Computed values

r2SCAN gives CdSnN2 (I41/amd) a ρ_calc of 8.281 g/cm^3, an avg. NN distance r_NN of 2.191 Å, a lattice parameter a of 4.635 Å, a c of 9.677 Å and a mean distance between the tin site and the 6 closest atoms of 2.270 Å. r2SCAN predicts that WCu7 (I4/mmm) has a ρ_calc of 10.77 g/cm^3, an avg. NN distance r_NN of 2.490 Å, a lattice parameter a of 4.155 Å, a c of 11.23 Å and a mean distance between the copper site and the 12 closest atoms of 2.626 Å.